Simulation summary

With r2SCAN on r2SCAN+rVV10 geometries, we obtain for intact adsorbed SiMe3(NMe2) on bare, unpassivated (101) surface of the anatase polymorph of TiO2 (coverage 0.86 per nm²) a change in the vacuum energy level from the adsorbate-free to the adsorbate-covered surface of -0.90 eV. With r²SCAN, we obtain for the vacancy–N complex (Va_As–N_As) in GaAs (gallium arsenide) (net spin 0 μB at charge +1 and 1 μB at charge 0) (remark: one charge is never the lowest (negative U)) a generalized coordinate change ΔQ, charge states +1/0 of 4.85 amu^½ Å and a max. atomic displacement, +1/0 of 0.52 angstrom. With r2SCAN+rVV10, we obtain for the reaction Si-H* + SiH2(NHtBu)2 → Si-NHtBu* + SiH3(NHtBu) (ligand's swap with surface hydrogen) on Si(100)-(2×1), with one H on each dimer atom (1.18 nm² cell) (remark: its k-points omit Γ, so the gap may be too wide) an E_LUMO − E_vac of the slab after reaction, with any gaseous byproduct removed of -3.16 eV. With r2SCAN molecular dynamics, we obtain for one impact of a neutral 50 eV Ar atom on α-quartz SiO2(0001) with a geminal silanol coverage of 9.7 nm⁻² after HF addition at 5.6 nm⁻² (incident along the normal, aimed at a point 0.1 Å from the highest Si atom, on a line that passes 0.63 Å from O 3.1 Å above the top and 0.63 Å from H 2.6 Å above the top, slab at 0 K, depths below the host's highest atom, negative above it) (remark: one trajectory, not a mean) a shortest projectile–atom distance in the 0.8 fs snapshot of 3.33 angstrom, a shortest projectile–atom distance in the 5 fs snapshot of 2.69 angstrom, a shortest projectile–atom distance in the 9.2 fs snapshot of 2.08 angstrom, a shortest projectile–atom distance in the 13.5 fs snapshot of 1.59 angstrom, a shortest projectile–atom distance in the 16.1 fs snapshot of 1.48 angstrom and a shortest projectile–atom distance in the 19.1 fs snapshot of 1.58 angstrom. Calculations on Hf on Si's site near the interface of monoclinic HfO2(001) on amorphous SiO2 (0.9 Å into the amorphous SiO2 from interface 2, at a site bonded to 4 O) with TASK (remark: one site in one model; shallow levels aren't counted) yield a q_stable at E_F = E_VBM of monoclinic HfO2 of 0.00 e and an equilibrium charge state q for E_F at the monoclinic HfO2 CBM of -1 e. With RPBE on r2SCAN+rVV10 geometries, we obtain for an orthorhombic (Pca2_1) ZrO2(001) ferroelectric capacitor with W(110) electrodes at zero bias (8 cation planes thick, bcc W strained to fit the film, abrupt single-domain model, polarization counted from cubic fluorite, with 1/2 O added and 1/2 H added for each outermost cation at its top interface) (remark: not checked against measurements; such voltages were far off in lab checks, mostly with the wrong sign) a V_bi at D = 0 (top electron barrier minus bottom) of -0.31 V. With optB86b-vdW on r2SCAN geometries, we obtain for Y diffusing by the vacancy mechanism in hexagonal Ti2AlC (titanium aluminum carbide) [P63/mmc] (on Al's site, paired with a vacancy of Al) (remark: the same calculation in r2SCAN missed its lab check; diffusion in real samples may be far faster) an activation energy of diffusion with equilibrium vacancies, referenced to bulk Al of 3.83 eV. With r²SCAN, we obtain for La on Zr's site next to interstitial H in HfZrO4 [Pc] (polar orthorhombic phase, Hf and Zr in alternate (001) planes, charge -2, C1 symmetry, local vibrational mode: the 3rd highest of 3) a deuterium isotopic shift Δν in the harmonic approximation (D substituted for the defect H) of -289.9 cm-1, a H/D wavenumber ratio in the harmonic approximation on deuteration of the defect of 1.346 and a ¹⁶O → ¹⁸O isotope shift of the harmonic frequency for an O atom 2.21 Å from the defect H atom of -1.7 cm-1. Calculations on the band of the Mo-O stretch of O bonded to two Ga and Mo (mixed with the Ga-O stretch of O bonded to two Ga and Mo; skeletal bend at Ga bonded to five O; one mode per cell) at the reacting site after the step MoO2Cl2 → MoO2Cl* + Cl* on bare beta-Ga2O3 (010) (1.4 nm² cell) with r2SCAN+rVV10 (remark: other bonds also changed, which the equation doesn't show; the product may have lower forms) yield a d_avg of the bonds involved in the stretching mode of 1.942 angstrom, a Cartesian force constant of the bonded pair projected onto the bond axis of 12.3 eV/Å² and a share of the assigned vibration in the band of 43 %. With GGA-PBEsol, we obtain for the band of the antisymmetric N-C stretch of CH3 bonded to N (mixed with the rock of CH3 bonded to N; the higher in wavenumber of 2 such; 4 modes per cell) at the reacting site after the step Ta(NMe2)5 → Ta(NMe2)4* + NMe2* on adsorbate-free Ru(0001) (1.0 nm² cell) (remark: such values missed their lab check in r2SCAN+rVV10; another conformer than in r2SCAN+rVV10; the product may have lower forms) an ω_harm (intensity-weighted mean) of 1153 cm-1. With rev-vdW-DF2, we obtain for CH3CH(ads) on RuAl(110) with Al/Ru termination (remark: some starts fell apart, so it may be short-lived) a net charge of the adsorbed species by Bader analysis of -0.59 e, a ΔΦ upon adsorption (1 adsorbate per 1.01 nm²) of -0.45 eV and a highest harmonic vibrational frequency of the adsorbate of 3011 cm-1. With rev-vdW-DF2, we obtain for the elementary step SiCl2OC(CH3)(CHC(CH3)(O))* → SiClOC(CH3)(CHC(CH3)(O))* + Cl* over the Co/Si-terminated CoSi2(110) slab (remark: not checked against measurements) an energy change of the surface reaction, each species adsorbed on its own of -0.03 eV. With HSE06 on r2SCAN geometries, we obtain for an O atom (bonded to 1 In, 1 Ga and 2 Zn; 3.22 Å from the defect) at an O vacancy holding one H (charge -1; as H on metal; the missing O was bonded to 1 In and 3 Zn; nearest metals Zn at 1.7 Å, Zn at 1.9 Å, Zn at 2.0 Å, In at 2.4 Å and Zn at 3.6 Å) in amorphous In-Ga-Zn-O (In:Ga:Zn = 1:1:4) (remark: such values missed their lab check; a learned potential made the glass; it may ionize in a larger cell; metals trap two of the electrons, and in HSE06 such forms are almost never as stable as charge +1; includes a lasting rearrangement of the glass) a C_Q(¹⁷O) of 3.03 MHz. Calculations on a Zn atom (with a share of the trapped electrons; neighbours O at 1.98, 2.05 and 2.10 Å; nearest metal Zn at 2.45 Å; 4.29 Å from the defect) at interstitial H (charge -1; as a hydroxyl; nearest metals Zn at 2.4 Å, Zn at 2.4 Å, Zn at 2.7 Å, Zn at 2.8 Å and Zn at 2.9 Å) in non-crystalline In-Zn oxide of metal composition In:Zn = 1:3 with HSE06 ΔSCF on r2SCAN geometries (remark: not checked against measurements; a learned potential made the glass; it may ionize in a larger cell; metals trap two of the electrons, and in HSE06 such forms are almost never as stable as charge +1; includes a lasting rearrangement of the glass; without the cell's charged background, about 0.2 eV higher per unit of positive charge) yield a Zn 2p BE shift vs. mean Zn BE of the defect-free film of -0.19 eV. With harmonic transition-state theory on r2SCAN+rVV10//rev-vdW-DF2, we obtain for the dissociation of adsorbed HCOOH to adsorbed COOH and H on Ir(211) with 1.6 preadsorbed acetylacetonate ligands per nm² (1.82 nm² cell, acac: acetylacetonate) (remark: the same calculation in rev-vdW-DF2 missed its lab check on clean surfaces' barriers; the layer has a lower arrangement that the search missed; counts from the reactant's rearranged layer; the top may be too high, as its layer is in a higher form than the reactant's; the search may have missed a lower arrangement of the layer) a log10 of the reverse rate constant in s⁻¹ at 300 °C, per site at unit coverages of -1.4. With CCSD(T)//ωB97X-D3(BJ), we obtain for the gas-phase dissociation Htriaz → triaz + H (parent molecule: 1,3-diisopropyltriazene, triaz: the neutral radical of the 1,3-diisopropyltriazenido ligand) (remark: not checked against measurements) a bond dissociation energy at 0 K of 3.90 eV. With r²SCAN, we obtain for the 12 non-hydroxyl O atoms (those within 4 Å of the defect) at interstitial H (charge -1; as a hydroxyl; nearest metals In at 2.8 Å, In at 2.8 Å, In at 3.0 Å, In at 3.0 Å and In at 3.2 Å) in non-crystalline In-Ga oxide of metal composition In:Ga = 2:1 (remark: not checked against measurements; a learned potential made the glass; metals trap two of the electrons, and in HSE06 such forms are almost never as stable as charge +1; includes a lasting rearrangement of the glass; without the cell's charged background, about 0.2 eV higher per unit of positive charge) an average initial-state O 1s core-level binding energy shift relative to the same atoms in the defect-free structure of -0.11 eV. Calculations on the gas-phase dissociation AlCl2(iPr-amd)⁻ → AlCl2⁻ + iPr-amd (iPr-amd: N,N'-diisopropylacetamidinato) with ωB97M-V//ωB97X-D3(BJ) (remark: not checked against measurements; the ion is at best metastable; a dipole-bound anion wouldn't show in this basis) yield a ΔE of dissociation at 0 K of 3.03 eV. With TASK, we obtain for interstitial-type F defect near the boundary of non-crystalline Al2O3 on non-crystalline InGaZn4O7 (3.7 Å into the amorphous Al2O3 from interface 1, bonded to 1 Al at charge +1, bonded to 2 Al at charge -1) (remark: one site in one model; includes a wider rearrangement of the stack; involves a charge at which the stack's own anions bond to each other; the defect moves or rebonds away from this site; its depth differs with its charge; the same calculation in HSE06 missed its lab check) a Hubbard U of the defect level, U_eff, with q = 0 as the middle charge state of -0.21 eV. Calculations on an Al vacancy in the near-interface region of Si3N4 on polar-face Al0.25Ga0.75N (5.8 Å into the Al0.25Ga0.75N from interface 1, the metal face, (0001), of Al0.25Ga0.75N against Si3N4, at a site bonded to 4 N) with HSE (remark: one site in one model) yield a net spin moment, q = 0 of 3 μB, a shortest N···N separation across the vacancy, charge state 0 of 3.35 angstrom and a largest local magnetic moment by Hirshfeld analysis, on N, charge state 0 of 0.69 μB. With HSE, we obtain for Ge replacing Se (Ge_Se) in tetragonal ordered Mg0.5Zn0.5Se [P-4m2] (an ordered alloy) (remark: this charge state isn't settled) a nearest-neighbour distance d_NN of Ge (neighbour: Se), charge +4 of 2.54 angstrom, a displacement of Ge from the lattice site in charge state +4 of 2.15 angstrom, a nearest-neighbour distance d_NN of Ge (neighbour: Zn), charge +2 of 2.39 angstrom, a displacement of Ge from the lattice site in charge state +2 of 1.75 angstrom, a nearest-neighbour distance d_NN of Ge (neighbour: Zn), charge +1 of 2.66 angstrom and a displacement of Ge from the lattice site in charge state +1 of 0.16 angstrom. Calculations on a C atom (in C2H5Zn; bonded to 2 H, C and Zn) of reacted ZnEt2 (split into C2H5Zn (on O) and C2H5 (on Al)) on pristine am-Al2O3 surface (coverage 0.90 per nm²) with PBEsol ΔSCF on r2SCAN+rVV10 geometries (remark: not checked against measurements; one small patch, and a learned potential made the glass; other products may be lower) yield a core-level C 1s binding-energy shift relative to C bonded to 2 H, C and Zn in gaseous ZnEt2 of -0.14 eV. With r2SCAN ΔSCF on r2SCAN+rVV10 geometries, we obtain for a surface Ti atom (bonded to 5 N, and to Cl of the adsorbate; level with the adsorbate-free surface's top heavy atom; one of 4 alike) beside the adsorbed product of the step TaCl5 → TaCl4* + Cl* on clean (100) surface of TiN (coverage 0.86 per nm²) (remark: its lab check passed, but had no case like this; the product may have lower forms) a XPS chemical shift of Ti 2p3/2 from the substrate component of 0.09 eV, a Ti 2p3/2 BE shift from the substrate line (initial-state part only) of 0.15 eV and a final-state relaxation term in BE(Ti 2p3/2) − BE(substrate Ti 2p3/2) of -0.06 eV. With PBEsol on r2SCAN+rVV10 geometries, we obtain for a free-standing Hf0.5Zr0.5O2 slab (parent phase: monoclinic P21/c, orientation: (111), cation layers: 6) (Hf and Zr in alternate planes, bare, doped with 1 Si for Hf per 49 Å² cell, dopants in the second cation layer) (remark: not checked against measurements) a Si solution energy E_sol (α-cristobalite as source, monoclinic HfO2 as by-product) of 1.510 eV per Si and a change in the vacuum level difference across the slab relative to the undoped slab (surface closer to the dopants minus surface farther away) of -0.02 eV. Calculations on interstitial B in NbAl3 [I4/mmm] (under 1 bar each of B2H6 and H2, if no compound forms) with RPBE on rescaled r2SCAN geometries (remark: not checked against measurements) yield a base-10 logarithm of the solid solubility of boron at 100 °C in atoms per matrix atom of -15.1, a base-10 logarithm of the solid solubility of boron at 400 °C in atoms per matrix atom of -6.3 and a base-10 logarithm of the solid solubility of boron at 800 °C in atoms per matrix atom of -2.1. Calculations on amorphous Ru72W18N10 (a-Ru72W18N10) (melt-quenched, atoms at rest) with r2SCAN + Kubo-Greenwood on PBEsol geometries (remark: this method missed its lab check on glasses; a learned potential made the glass) yield an electrical resistivity in the T → 0 limit of 115 μΩ-cm. With PW6B95-D3(BJ)//ωB97X-D3(BJ), we obtain for the reactant complex of the gas-phase ligand exchange HfCl4 + In(CH3)3 → Hf(CH3)Cl3 + In(CH3)2Cl (singlet) (remark: not checked against measurements) an enthalpy relative to the separated reactants at 298 K of -38.3 kJ mol⁻¹. Calculations on an O atom (bonded to 4 Ga at 1.93 to 2.17 Å) in non-crystalline In-Ga oxide of metal composition In:Ga = 1:5 (defect-free, quenched sample 8) with r2SCAN with semicore states (remark: such values missed their lab check; a learned potential made the glass) yield a C_Q(¹⁷O) of -2.85 MHz. Calculations on the reaction SiH2I2* → SiHI2* + H* on Si-terminated TaSi2(10-12) precovered with 11.8 Si per nm² (1.53 nm² cell) with optB88-vdW//rev-vdW-DF2 (remark: the same calculation in rev-vdW-DF2 missed its lab check on clean surfaces' barriers) yield an activation barrier relative to the adsorbed reactant of 0.52 eV, a reverse reaction barrier with respect to separately adsorbed products of 1.62 eV and a transition-state energy referenced to the vapour-phase reactant of -0.30 eV. With LAK ΔSCF on r2SCAN geometries, we obtain for an In atom (with a share of the trapped electrons; neighbours O at 2.11, 2.18 and 2.25 Å; nearest metal In at 2.89 Å; 4.06 Å from the defect) at interstitial H (charge -1; as a hydroxyl; nearest metals Zn at 2.4 Å, In at 2.5 Å, Zn at 2.7 Å, In at 2.9 Å and In at 3.0 Å) in amorphous In-Ga-Zn oxide (In:Ga:Zn = 2:1:2) (remark: not checked against measurements; a learned potential made the glass; it may ionize in a larger cell; metals trap two of the electrons, and in HSE06 such forms are almost never as stable as charge +1; without the cell's charged background, about 0.2 eV higher per unit of positive charge) an In 3d BE shift vs. mean In BE of the defect-free film of -0.51 eV. Calculations on the reaction Nb-O + NH3 → Nb-NH2 + H-O of one molecule with one Nb-O bond in Nb2O5 (amorphous) (at one 1.84 Å bond picked for a low transition state, with the attacked Nb bonded to 5 O, and the leaving O to 2 Nb at an angle of 132° to the bond) with r2SCAN+rVV10 (remark: this method missed its lab check on reaction energies; a learned potential made the glass; other bonds change too; the search is unsure in glasses with a metal) yield an energy of the product minus that of the free molecule plus the empty glass of -1.24 eV. Calculations on the Si–O complex (Si_Ga–O_P) in GaP (gallium phosphide) (charge -1, spin 1/2, about C1 symmetry) with HSE (remark: this charge is never the stable one) yield a total spin population on the Ga atoms of 0.59 electrons, a total spin population on the O atoms of 0.03 electrons, a total spin population on the P atoms of 0.37 electrons and a total spin population on the Si atoms of 0.01 electrons.